Calculated properties

[AM05] Mn3Nb2Ta in P4/mmm, neutral missing Mn atom (next to 4 Nb and 4 Ta), 24-site supercell, all Δμ = 0 relative to the elemental phases (remark: doubtful: it includes the strain energy of another functional's geometry): ΔEf = 2.20 eV
[DFT-LDA] GaB2P3 in P3m1, neutral missing B atom (site 2 of 4), 48-site supercell, all Δμ = 0 relative to the elemental phases (remark: doubtful: it includes the strain energy of another functional's geometry): ΔEf = 3.21 eV
[MS-B86bl] Sn5AgAu6 in Pm, neutral missing Sn atom (site 5 of 5), 24-site supercell, all Δμ = 0 relative to the elemental phases (remark: doubtful: it includes the strain energy of another functional's geometry): ΔEf = 1.53 eV
[HSE] InTi3N2 in P6_3/mmc, neutral Ti self-interstitial, 48-site supercell, all Δμ = 0 relative to the elemental phases (remark: doubtful: it includes the strain energy of another functional's geometry): ΔEf = 5.99 eV
[TM] CoCr3Nb2 in R-3m, neutral missing Nb atom, 24-site supercell, all Δμ = 0 relative to the elemental phases (remark: doubtful: it includes the strain energy of another functional's geometry): ΔEf = 4.03 eV
[GGA-PBEsol] Zn2CdMgTe4 in Pm, neutral antisite Zn on the Cd sublattice, 32-site supercell, all Δμ = 0 relative to the elemental phases: ΔEf = -0.07 eV
[HSE] Al2Ga5As2Sb5 in P1, neutral antisite As on the Sb sublattice (site 2 of 5), 28-site supercell, all Δμ = 0 relative to the elemental phases (remark: doubtful: it includes the strain energy of another functional's geometry): ΔEf = -0.41 eV
[TM] FeLiPO4 in Cmcm, neutral antisite P on the Li sublattice, 28-site supercell, all Δμ = 0 relative to the elemental phases (remark: doubtful: it includes the strain energy of another functional's geometry): ΔEf = 6.57 eV